{"formula": "H/Ge(110) at a coverage of one H on every top-layer Ge atom", "case": "etch step (*Ge)(*GeH)GeF2 → the surface without it + GeF2(g) (GeF2 leaving; once the site has reacted with 1 HF), periodic slab with a lateral area of 1.36 nm²", "xc": "RPBE//r²SCAN+rVV10", "remark": "r2SCAN+rVV10 missed its lab check on barriers", "activation energy [eV]": 1.14, "reverse activation barrier with respect to the adsorbed final state [eV]": 1.03}
{"formula": "amorphous SiO2 with 1.4 free OH per nm²", "case": "ligand transfer O* + BBr3 → O-BBr2* + Br*, which hands Br to a top Si atom (originally bonded to 4 O), 1.45 nm² cell", "xc": "ωB97M-V//r²SCAN+rVV10 with a CCSD(T) cluster correction", "remark": "not checked against measurements; one patch of a glass that a learned potential made; the site is in a strained three-membered ring; the surface is metastable, as it has a lower form", "barrier height measured from the adsorbed state [eV]": 0.39, "transition-state energy vs. reactants at infinite separation [eV]": -0.18, "E_b,rev [eV]": 1.76, "effective barrier, defined as the largest rise from any state to a later state [eV]": 0.39}
{"formula": "otherwise saturated H/Si(001)-(2×1) surface", "case": "reaction GeH3SiH3(g) → GeH3* + SiH3* (dissociative adsorption) at the two atoms of one dimer (bare Si and bare Si), periodic cell with a 2.36 nm² cross section", "xc": "RPBE//r²SCAN+rVV10", "remark": "r2SCAN+rVV10 missed its lab check on barriers; a lower path may exist", "intrinsic activation energy (adsorbed state to transition state) [eV]": 0.73, "relative energy of the TS (separated reactants = 0) [eV]": 0.94, "E_a (reverse) [eV]": 2.82, "overall reaction barrier, taken as the largest uphill energy difference from any earlier to any later state [eV]": 0.94}
{"formula": "hydroxylated α-Al2O3(0001), with 5.1 terminal OH and 5.1 bridging OH per nm²", "case": "etch step *Al + *OH + HI(g) → *Al-I + H2O(g) (HI turning OH into H2O), 1.37 nm² cell", "xc": "HSE06-D3(BJ)//r²SCAN+rVV10", "remark": "not checked against measurements; a higher saddle may lie on the way; the saddle covers only a later part of the step; the saddle may be that of another motion", "activation energy relative to the start of the reaction path [eV]": 0.01, "relative TS energy (separated reactants = 0) [eV]": -0.95, "overall reaction barrier, taken as the greatest climb from any state to a later one on the energy profile including desorption [eV]": 0.72}
{"formula": "(0001) surface of β-Si3N4 covered with NH2 (6.0 nm⁻²) and NH (6.0 nm⁻²)", "case": "reaction N-SiH2(NEt2)* + NH2 → N-SiH2(NEtCHMe)* + NH3 (hydrogen abstraction by a radical; following N-H* + SiH2(NEt2)2 → N-SiH2(NEt2)* + HNEt2; the grafted Si is bonded to one NH of the surface), periodic cell with a 1.50 nm² cross section", "xc": "rev-vdW-DF2//r²SCAN+rVV10", "remark": "not checked against measurements", "intrinsic activation energy (adsorbed state to transition state) [eV]": -0.05, "relative energy of the TS (separated reactants = 0) [eV]": -0.28, "reverse activation barrier E_a,r with respect to the adsorbed products [eV]": 0.78, "overall barrier for reaction and desorption, taken as the largest uphill energy difference from any earlier to any later state [eV]": 0.16}
{"formula": "(2×1) Si0.5Ge0.5(100) with one hydrogen atom chemisorbed on each atom of the surface dimers", "case": "etch step (*Ge)(*Si)Si(OH)2 + H2O(g) + H2O(g) → (*Ge)Si(OH)3 + *SiH + H2O(g) (H2O breaking the Si-Si back bond, with a second H2O as the proton's relay; once the site has reacted with 1 H2O), at the Si coordinated before reaction to two O (1.64, 1.65 Å), one Si (2.36 Å) and one Ge (2.41 Å), the 2.36 Å bond breaking, 1.22 nm² cell", "xc": "r²SCAN+rVV10", "remark": "this method missed its lab check on barriers; a lower path may exist; one random arrangement of the alloy; other bonds change too; the relay never takes the proton", "barrier height ΔE‡ above the adsorbed pre-reaction complex [eV]": 1.48, "relative TS energy (separated reactants = 0) [eV]": 0.42, "reverse activation barrier with respect to the adsorbed final state [eV]": 2.73, "overall reaction barrier, taken as the greatest climb from any state to a later one on the energy profile including desorption [eV]": 1.48}